Computed values

Formula	System	Method	Remark	Result
reaction Ir(C2H4)2(acac)* → Ir(CH3C(O)CC(CH3)O)(C2H4)2* + H* on Ir(211) precovered with 2.2 Si per nm²	1.82 nm² cell, acac: acetylacetonate	optB88-vdW//rev-vdW-DF2	the same calculation in rev-vdW-DF2 missed its lab check on clean surfaces' barriers; an adsorbed state may be short-lived	activation energy from the adsorbed reactant 0.79 eV
HCOOH(ads) → COOH(ads) + H(ads) on acetylacetonate-covered Ru(0001) (2.5 ligands/nm²)	1.59 nm² cell, acac: acetylacetonate	r2SCAN+rVV10//rev-vdW-DF2	the same calculation in rev-vdW-DF2 missed its lab check on clean surfaces' barriers; the saddle is mainly another motion than the bond's breaking	activation energy from the adsorbed reactant 0.18 eV; transition-state energy relative to the separately adsorbed products 0.98 eV
the reaction CCHCHCHCC* → CCCHCHCC* + H* on Rh(100)	-	rev-vdW-DF2	this method missed its lab check	activation energy from the adsorbed reactant 0.51 eV
the reaction MoF6* → MoF5* + F* on Mo(110) precovered with 14.3 Al per nm²	1.12 nm² cell	r2SCAN+rVV10//rev-vdW-DF2	the same calculation in rev-vdW-DF2 missed its lab check on clean surfaces' barriers; an adsorbed state may be short-lived; the saddle is mainly another motion than the bond's breaking	activation energy from the adsorbed reactant 0.56 eV